rev-vdW-DF2 predicts that the surface step MoO₂Cl₂* + SiH₃* → MoO₂Cl* + SiH₃Cl* on the silicon-terminated (110) face of Mo₃Si has a d(Mo–Cl) at the transition state for the bond being cleaved of 3.34 angstrom, a dTS(Cl-Si), forming bond of 2.39 angstrom, an imaginary frequency of the transition state (magnitude, rigid slab) of 95 cm⁻¹, a net adsorbate charge at the transition state from Bader analysis of -2.81 e and a ZPE difference between transition state and initial state of 0.02 eV.
ωB97X-D3(BJ) gives the gas-phase ligand exchange Ir(acac)(cod) + Si2H6 → IrH(cod) + CH3C(O)CHC(CH3)OSiH2SiH3 (acac: acetylacetonate, cod: 1,5-cyclooctadiene) an entropy change at 298 K and 1 bar from the separated reactants to the singlet activated complex of step 2 of 2 of -188.5 J/(mol K) and a zero-point part of the activation enthalpy with respect to the separated reactants in step 2 of the 2-step singlet mechanism of 8.7 kJ mol⁻¹.
ωB97M-V//ωB97X-D3(BJ) predicts that gaseous Ga(O2CH) (name: (formato)gallium) has a contribution of gallium 4p atomic orbitals to the molecular orbital holding the excess electron in the rearranged anion of 97 % and an RMS radius of the excess-electron orbital in the rearranged anion of 2.5 angstrom.
HSE06 on r2SCAN geometries gives an O atom (bonded to 2 In and 2 Ga; 2.94 Å from the defect) at an O vacancy holding one H (charge -1; as H on metal; the missing O was bonded to 3 Ga; nearest metals Ga at 1.9 Å, Ga at 2.0 Å, Ga at 2.6 Å, Ga at 3.2 Å and Ga at 3.4 Å) in amorphous ternary oxide containing indium and gallium in a mole ratio of 1 to 5 (remark: such values missed their lab check; a learned potential made the glass; metals trap two of the electrons, and in HSE06 such forms are almost never as stable as charge +1; the sign means little, as η is near 1) an oxygen-17 quadrupolar coupling C_Q of -2.19 MHz.
r2SCAN gives S impurity at the coincidence interface of (110)-oriented Mo and (0001)-oriented Ru (most stable site, one solute atom per 1.05 nm², matched at 15:16 surface cells, rotated by 24.7°, Ru strained by 3% and 0.9%) (remark: an idealized interface, with no sites tried inside the Ru) a d_min(S-Ru) at the S solute of 2.47 angstrom, a d_min(S-Mo) at the S solute of 2.47 angstrom, a Bader charge of the sulfur solute of -1.04 e and a Voronoi volume VV of solute S of 14.9 Å3.
r2SCAN+rVV10 gives the reaction CoCp2 → C10H9Co* + H* (by C-H scission; CoCp2 = bis(cyclopentadienyl)cobalt) on bare Cu(111) (0.88 nm² cell) (remark: not checked against measurements) an energy of the adsorbed products relative to the separated reactants, with surface annealing of -1.13 eV.
r2SCAN + T-matrix and Boltzmann transport predicts that Ca on C's site in C (space group Fd-3m) (charge -2, no free-carrier scattering, 1e20 defects/cm³) (remark: this method missed its lab check on dopants that give free carriers) has a lattice thermal conductivity at room temperature with a boundary scattering length of 20 nm of 60.0 W/mK, a lattice thermal conductivity at room temperature with a boundary scattering length of 100 nm of 156 W/mK and a lattice thermal conductivity at room temperature with a boundary scattering length of 1000 nm of 289 W/mK.
PBEsol gives the band of the rock of NH2 bonded to N (mixed with the bend of NH bonded to Mo and N; one mode per cell) at the reacting site after the step N-MoF5* + N2H4 → N-MoF4(NHNH2)* + HF (earlier: MoF6 binds at N-H and loses F as HF; one surface proton had also moved) on β-Si₃N₄(0001) surface terminated with 6.0 NH₂ and 6.0 NH per nm² (1.5 nm² cell) (remark: not checked against measurements; the product may have lower forms; rough, from few k-points) an in-plane IR intensity per cell (x + y) of 2.5 km/mol.
HSE06 predicts that phosphorus at an interstitial site (Pᵢ) in beta-Ga₂O₃ (space group C2/m) (with the pure elements as reservoirs) (remark: a lower state may be missing; an unsure finite-size correction; not checked against measurements) has a formation energy ΔEf with the Fermi level at the center of the bandgap of -0.16 eV, a defect charge state q (EF at midgap) of 5 e and a formation energy at the VBM for charge state +5 of -10.72 eV.
r2SCAN+rVV10 predicts that one Sr atom on free-standing pristine monolayer 1T-PtSe2 (remark: this method missed its lab check; may not be converged) has a saddle-point energy for permeation relative to the free atom of 0.23 eV and an energy relative to bulk Sr at the transition state for passing through of 2.21 eV.
rev-vdW-DF2 gives the reaction Ta(N(CH3)2)2(NH3)* → Ta(N(CH3)2)(NH3)* + N(CH3)2* on N-terminated ε-TaN(10-11) (remark: close to its periodic image, so may depend on the cell's size) a d(Ta–N) at the transition state for the bond being cleaved of 3.36 angstrom, an imaginary frequency of the transition state (magnitude, rigid slab) of 53 cm⁻¹, a net adsorbate charge at the transition state from Bader analysis of -0.25 e and a ZPE difference between transition state and initial state of -0.06 eV.
r2SCAN predicts that a Zn atom (bonded to 3 O; 2.95 Å from the defect) at an O vacancy holding one H (charge -1; as H on metal; the missing O was bonded to 3 In; nearest metals In at 2.0 Å, In at 2.6 Å, In at 2.9 Å, Zn at 3.1 Å and In at 3.6 Å) in amorphous InGaZnO4 of low density (4.75 g/cm³) (remark: such values missed their lab check; a learned potential made the glass; metals trap two of the electrons, and in HSE06 such forms are almost never as stable as charge +1) has a ⁶⁷Zn quadrupolar coupling constant C_Q of 51.7 MHz and an EFG asymmetry parameter η of 0.23.
r2SCAN+rVV10 with HSE06 band edges predicts that titanium at an interstitial site (Tiᵢ) in rhombohedral Sb₂Te₃ (space group R-3m) (in the growth that favours it most, with chemical potentials relative to the elements of -2.06 eV for Ti) (remark: an unsure finite-size correction; a lower state may be missing; not checked against measurements) has a formation energy at the VBM for charge state +4 of 1.62 eV, a formation energy at the VBM for charge state +3 of 1.45 eV, a formation energy at the VBM for charge state +2 of 1.55 eV, a formation energy at the VBM for charge state +1 of 1.97 eV and a formation energy ΔEf with the Fermi level at the center of the bandgap of 1.98 eV.
r2SCAN gives an O vacancy (charge +1; the missing O was bonded to 1 In, 1 Ga and 1 Zn; nearest metals Ga at 1.7 Å, Zn at 1.9 Å, In at 2.1 Å, In at 3.2 Å and Ga at 3.3 Å) in amorphous In-Ga-Zn oxide (In:Ga:Zn = 4:2:3) (remark: not checked against measurements; a learned potential made the glass; this form is never the stable one in HSE06) a standard deviation σ of the entire In, Ga and H hyperfine pattern in ESR of 88.5 mT, an rms width of the whole ESR spectrum from In, Ga and H hyperfine coupling with the dominant nucleus omitted of 10.2 mT and an unpaired-spin participation ratio relative to the cell size (about 170 atoms) of 0.040.
PW6B95-D3(BJ)//ωB97X-D3(BJ) predicts that gaseous Ru(SiH3)Cl3 (remark: a species has a lower, rearranged form) has a relative energy of the singlet (triplet taken as zero) of 7.3 kJ mol⁻¹.
r2SCAN+rVV10 predicts that one Au atom on free-standing monolayer 1H-WSe2 with a vacancy of one W and three of its Se neighbours (cut from the upper face) (where it lands from below) (remark: this method missed its lab check) has a z (mid-plane of the sheet = 0) of -1.99 angstrom.